Computed values

Calculations on a neutral vacant Nb site (site 5 of 5) in Nb7TaAsP7 (P2, monoclinic) (32-atom cell, from the pure elements) with DFT-r2SCAN yield an E_f of 4.76 eV.
Calculations on a neutral H interstitial defect in Ba-Pd-Ga-Sn compound Ba2Pd3Ga4Sn (C222, orthorhombic) (30-atom cell, from the pure elements) with DFT-PBEsol yield an E_f of -0.14 eV.
With DFT-PBEsol, we obtain for a neutral vacant Br site in a sheet of ScOBr (24-atom cell, from the pure elements) an E_f of 3.73 eV.
Calculations on a neutral Cu vacancy (site 3 of 3) in Sr2LaCu9 (C2/m) (36-atom cell, from the pure elements) with DFT-HSE06 (remark: doubtful: it includes the strain energy of another functional's geometry) yield an E_f of 0.83 eV.
Calculations on a neutral Ca interstitial in CaAu6Ge2 (calcium gold germanide) (P4/mmm, tetragonal) (36-atom cell, from the pure elements) with SevenNet-l3i5 (machine-learned potential) yield an E_f of -0.84 eV.
Calculations on a neutral vacant S site (next to 4 Cd and 2 Mg) in Cd2Mg2S3Se (Cmmm, orthorhombic) (32-atom cell, from the pure elements) with DFT (LDA) (remark: doubtful: it includes the strain energy of another functional's geometry) yield an E_f of 2.65 eV.
Calculations on a neutral vacant Hf site (site 1 of 2) in Hf2ZrVSe8 (hafnium zirconium vanadium selenide) (P2/m, monoclinic) (24-atom cell, from the pure elements) with r2SCAN+D3(BJ) (remark: doubtful) yield an E_f of 7.02 eV.
Calculations on neutral antisite W on the Mo sublattice in W-Mo-Ru-Co compound WMoRu5Co (Amm2, orthorhombic) (32-atom cell, from the pure elements) with DFT-PBEsol yield an E_f of -0.03 eV.